First-principles data

At the harmonic transition-state theory on RPBE//rev-vdW-DF2 level, the reaction Rh(MeCp)(chd)* → Rh(chd)* + (MeCp)* on Rh(211) precovered with 7.3 CO per nm² (1.78 nm² cell, chd: 1,3-cyclohexadiene) (remark: may be too fast, as any rise to the separated fragments isn't counted) shows a log₁₀ of the reaction probability per gas-surface collision at 300 °C, without blocking by the layer of -29.8.